La1 Ni1 Sb1 (P6$_3$/mmc, no. 194), (11-20) slab, slab thickness = 4.4 Å / HSE06 / calculated energy gap 0.71 eV
Cu2GeSSe2 (Cm), N substituting for S, 1 in 6 / GGA-PBEsol / substitution energy 1.19 eV
Ca3Pd2 (R-3), neutral Ca vacancy (4-fold site), 30-atom cell / HSE06 / DOS within ~0.4 eV of E$_F$ 0.370 states/eV per atom
Co2 N1 (P-31m, no. 162), (11-20) slab, slab thickness = 4.6 Å / PET-OMat-S (machine-learned potential) / E$_{surf}$ 1.59 J m-2